Relaxed structures from a DFT study of Cd on Mg's site in MgO (Fm-3m)

They can include metastable forms and reference structures, such as a clean host or a free molecule. Learned potentials proposed many of the starting structures, and made any amorphous part.

A periodic cell (CdMg79O80, charge +1, net moment 1 μB), relaxed in HSE06:
160
Lattice="4.2038 8.4076 -8.4076 8.4076 8.4076 4.2038 8.4076 -8.4076 4.2038" pbc="T T T"
Mg 4.203 6.269 -6.269
O 6.299 6.314 -6.314
Mg 6.36 8.408 -6.292
O 8.427 8.408 -6.294
O 8.387 2.114 -4.205
Mg 10.455 2.117 -4.204
O 2.102 4.204 -4.204
Mg 4.203 4.199 -4.196
O 6.299 4.211 -4.206
Mg 8.398 4.21 -4.205
O 10.512 4.203 -4.204
O 4.202 6.311 -4.202
Mg 6.308 6.306 -4.2
O 8.406 6.306 -4.206
Mg 10.507 6.311 -4.204
O 6.301 8.408 -4.206
Mg 8.417 8.408 -4.2
O 10.513 8.408 -4.201
O 8.406 10.509 -4.206
Mg 10.507 10.504 -4.204
O 10.512 12.613 -4.204
Mg 6.306 0 -2.102
O 8.389 0 -2.093
Mg 10.454 0 -2.088
O 12.61 0 -2.055
O 2.097 2.095 -2.094
Mg 4.217 2.106 -2.103
O 6.306 2.107 -2.102
Mg 8.395 2.106 -2.101
O 10.515 2.095 -2.11
Mg 12.61 2.139 -2.065
O 14.707 2.093 -2.11
O 4.203 4.205 -2.1
Mg 6.306 4.207 -2.102
O 8.409 4.205 -2.103
Mg 10.505 4.209 -2.102
O 12.609 4.205 -2.105
Mg 14.715 4.207 -2.102
O 6.306 6.309 -2.102
Mg 8.408 6.302 -2.109
O 10.509 6.306 -2.103
Mg 12.611 6.312 -2.099
O 14.707 6.303 -2.104
Mg 16.802 6.303 -2.105
Mg 6.306 8.408 -2.102
O 8.408 8.408 -2.11
Mg 10.516 8.408 -2.108
O 12.61 8.408 -2.101
Mg 14.705 8.408 -2.108
Mg 8.408 10.514 -2.109
O 10.509 10.509 -2.103
Mg 12.611 10.504 -2.099
O 14.707 10.512 -2.104
Mg 16.802 10.512 -2.105
Mg 10.505 12.607 -2.102
O 12.609 12.611 -2.105
Mg 14.715 12.608 -2.102
Mg 8.411 8.408 -0.054
Mg 6.313 -2.108 0.001
O 8.41 -2.104 -0.001
Mg 10.504 -2.103 0.005
Cd 0 0 0
O 2.229 0 0
Mg 4.253 0 0.002
O 6.313 0 0.004
Mg 8.399 0 0.005
O 10.511 0 -0.001
Mg 2.157 2.117 0
O 4.224 2.114 0.001
Mg 6.313 2.108 0.001
O 8.41 2.104 -0.001
Mg 10.504 2.103 0.005
O 12.609 2.097 0.002
Mg 14.716 2.102 0.004
Mg 4.214 4.21 0.001
O 6.313 4.211 0.003
Mg 8.409 4.199 -0.007
O 10.51 4.204 0
Mg 12.61 4.209 0.007
O 14.706 4.196 -0.003
Mg 16.805 4.198 -0.001
Mg 6.303 6.306 -0.003
O 8.41 6.311 -0.002
Mg 10.515 6.305 -0.005
O 12.609 6.304 0.001
Mg 14.706 6.299 -0.001
O 16.795 6.294 -0.001
Mg 18.862 6.291 0
O 10.508 8.408 0.001
Mg 12.62 8.408 -0.005
O 14.706 8.408 -0.004
Mg 16.766 8.408 -0.002
O 18.79 8.408 0
Mg 10.515 10.51 -0.005
O 12.609 10.511 0.001
Mg 14.706 10.516 -0.001
Mg 12.608 0 0.054
O 4.204 -4.204 2.102
Mg 6.304 -4.201 2.102
O 8.41 -4.203 2.105
Mg 10.514 -4.199 2.102
Mg 4.217 -2.105 2.105
O 6.312 -2.105 2.104
Mg 8.408 -2.096 2.099
O 10.51 -2.101 2.103
Mg 12.611 -2.106 2.109
Mg 6.314 0 2.108
O 8.409 0 2.101
Mg 10.503 0 2.108
O 12.611 0 2.11
Mg 4.217 2.105 2.105
O 6.312 2.105 2.104
Mg 8.408 2.096 2.099
O 10.51 2.101 2.103
Mg 12.611 2.106 2.109
O 14.713 2.099 2.102
O 4.204 4.204 2.102
Mg 6.304 4.201 2.102
O 8.41 4.203 2.105
Mg 10.514 4.199 2.102
O 12.61 4.203 2.103
Mg 14.713 4.201 2.102
O 16.816 4.203 2.1
O 6.312 6.314 2.11
Mg 8.409 6.269 2.065
O 10.505 6.313 2.11
Mg 12.624 6.302 2.101
O 14.713 6.3 2.102
Mg 16.802 6.302 2.103
O 18.922 6.313 2.094
O 8.409 8.408 2.055
Mg 10.565 8.408 2.088
O 12.63 8.408 2.093
O 8.408 -6.258 4.204
Mg 8.408 -4.15 4.204
O 10.507 -4.205 4.204
O 8.408 -2.095 4.204
Mg 10.512 -2.096 4.204
O 12.613 -2.102 4.206
Mg 8.408 0 4.204
O 10.506 0 4.201
Mg 12.602 0 4.2
O 14.718 0 4.206
O 8.408 2.095 4.204
Mg 10.512 2.096 4.204
O 12.613 2.102 4.206
Mg 14.711 2.101 4.2
O 16.817 2.097 4.202
Mg 8.408 4.15 4.204
O 10.507 4.205 4.204
Mg 12.621 4.198 4.205
O 14.72 4.196 4.206
Mg 16.816 4.209 4.196
O 8.408 6.258 4.204
Mg 10.564 6.291 4.204
O 12.632 6.294 4.205
O 12.592 0 6.294
Mg 14.659 0 6.292
O 14.72 2.093 6.314
Mg 16.816 2.139 6.269

A periodic cell (CdMg79O80), relaxed in HSE06:
160
Lattice="4.2038 8.4076 -8.4076 8.4076 8.4076 4.2038 8.4076 -8.4076 4.2038" pbc="T T T"
Mg 4.204 6.286 -6.287
O 6.303 6.308 -6.309
Mg 6.325 8.408 -6.286
O 8.42 8.408 -6.294
O 8.395 2.112 -4.206
Mg 10.49 2.122 -4.205
O 2.102 4.204 -4.205
Mg 4.203 4.199 -4.199
O 6.304 4.206 -4.205
Mg 8.403 4.208 -4.206
O 10.499 4.217 -4.205
O 4.203 6.295 -4.192
Mg 6.304 6.306 -4.2
O 8.405 6.307 -4.205
Mg 10.506 6.309 -4.205
O 6.315 8.408 -4.192
Mg 8.411 8.408 -4.2
O 10.512 8.408 -4.202
O 8.405 10.508 -4.205
Mg 10.506 10.506 -4.205
O 10.499 12.598 -4.205
Mg 6.306 0 -2.103
O 8.395 0 -2.095
Mg 10.49 0 -2.084
O 2.1 2.1 -2.1
Mg 4.209 2.102 -2.101
O 6.306 2.104 -2.103
Mg 8.404 2.102 -2.105
O 10.512 2.1 -2.106
Mg 12.611 2.122 -2.083
O 14.711 2.1 -2.105
O 4.204 4.201 -2.101
Mg 6.306 4.204 -2.103
O 8.408 4.201 -2.105
Mg 10.51 4.209 -2.103
O 12.611 4.217 -2.092
Mg 14.713 4.209 -2.103
O 6.306 6.304 -2.103
Mg 8.408 6.301 -2.106
O 10.51 6.307 -2.104
Mg 12.612 6.309 -2.099
O 14.712 6.307 -2.103
Mg 6.306 8.408 -2.103
O 8.411 8.408 -2.106
Mg 10.515 8.408 -2.105
O 12.615 8.408 -2.105
Mg 14.712 8.408 -2.108
Mg 8.408 10.514 -2.106
O 10.51 10.508 -2.104
Mg 12.612 10.506 -2.099
O 14.712 10.508 -2.103
Mg 10.51 12.607 -2.103
O 12.611 12.598 -2.092
Mg 14.713 12.607 -2.103
O 12.611 0 -1.982
Mg 6.31 -2.107 -0.001
O 8.408 -2.101 -0.004
Mg 10.509 -2.102 0.003
Cd 0.001 0 -0.001
O 2.224 0 0
Mg 4.238 0 0.001
O 6.309 0 0.002
Mg 8.403 0 0.002
O 10.498 0 0.011
Mg 12.61 0 0.033
Mg 2.122 2.122 0
O 4.218 2.112 0.001
Mg 6.31 2.106 -0.001
O 8.408 2.101 -0.004
Mg 10.509 2.102 0.003
O 12.61 2.112 0.012
Mg 14.712 2.102 0.003
Mg 4.21 4.209 0
O 6.308 4.206 -0.001
Mg 8.409 4.199 -0.007
O 10.51 4.204 -0.001
Mg 12.611 4.209 0.005
O 14.712 4.201 -0.001
Mg 16.81 4.199 -0.002
Mg 6.308 6.306 -0.006
O 8.41 6.295 -0.014
Mg 10.511 6.306 -0.005
O 12.612 6.307 0.002
Mg 14.711 6.301 -0.001
O 16.802 6.295 -0.003
Mg 18.898 6.285 -0.002
Mg 8.411 8.408 -0.035
O 10.522 8.408 -0.013
Mg 12.617 8.408 -0.004
O 14.711 8.408 -0.004
Mg 16.782 8.408 -0.003
O 18.796 8.408 -0.002
Mg 10.511 10.51 -0.005
O 12.612 10.508 0.002
Mg 14.711 10.514 -0.001
O 8.409 8.408 1.98
O 4.204 -4.204 2.101
Mg 6.307 -4.199 2.101
O 8.408 -4.19 2.09
Mg 10.51 -4.199 2.101
Mg 4.208 -2.102 2.102
O 6.308 -2.1 2.101
Mg 8.408 -2.098 2.097
O 10.509 -2.1 2.102
Mg 12.612 -2.106 2.104
Mg 6.309 0 2.106
O 8.405 0 2.103
Mg 10.505 0 2.103
O 12.609 0 2.104
Mg 4.208 2.102 2.102
O 6.308 2.1 2.101
Mg 8.408 2.098 2.097
O 10.51 2.1 2.102
Mg 12.612 2.106 2.104
O 14.714 2.104 2.101
O 4.204 4.204 2.101
Mg 6.307 4.199 2.101
O 8.409 4.19 2.09
Mg 10.51 4.199 2.101
O 12.612 4.206 2.103
Mg 14.714 4.204 2.101
O 16.816 4.206 2.099
O 6.309 6.308 2.103
Mg 8.409 6.285 2.081
O 10.508 6.308 2.104
Mg 12.616 6.306 2.103
O 14.714 6.304 2.101
Mg 16.811 6.306 2.099
O 18.92 6.308 2.098
Mg 10.531 8.408 2.082
O 12.625 8.408 2.093
O 8.408 -6.184 4.203
Mg 8.408 -4.169 4.203
O 10.521 -4.19 4.203
O 8.408 -2.096 4.203
Mg 10.514 -2.098 4.203
O 12.615 -2.101 4.203
Mg 8.408 0 4.203
O 10.508 0 4.2
Mg 12.609 0 4.198
O 14.705 0 4.19
O 8.408 2.096 4.203
Mg 10.514 2.098 4.203
O 12.615 2.101 4.203
Mg 14.716 2.102 4.198
O 16.817 2.112 4.19
Mg 8.408 4.169 4.203
O 10.521 4.19 4.203
Mg 12.617 4.199 4.204
O 14.716 4.201 4.203
Mg 16.817 4.208 4.197
O 8.408 6.184 4.203
Mg 10.53 6.286 4.203
O 12.625 6.295 4.204
Mg 12.608 -2.102 6.304
O 12.6 0 6.292
Mg 14.695 0 6.284
Mg 12.608 2.102 6.304
O 14.717 2.1 6.307
Mg 16.816 2.122 6.285
